Calculated properties

| formula | space group | method | minimum direct gap minus fundamental gap from HSE06 with spin-orbit coupling [eV] | HSE06 band gap reduction due to spin-orbit coupling [eV] |
|---|---|---|---|---|
| YBO<sub>3</sub> | R32 | HSE06 with spin-orbit coupling | 0.48 | 0.01 |
| Li<sub>3</sub>Ti<sub>4</sub>Pt<sub>4</sub>In<sub>3</sub>Sn | R3m | HSE06 with spin-orbit coupling | 0.15 | 0.05 |
| CuAsS<sub>2</sub> | Pnma | HSE06 with spin-orbit coupling | 0.04 | 0.01 |
| TcN | F-43m | HSE06 with spin-orbit coupling | 0.37 | 0.08 |
| CuHgCdAlTe<sub>4</sub> | I-4 | HSE06 with spin-orbit coupling | 0.00 | 0.27 |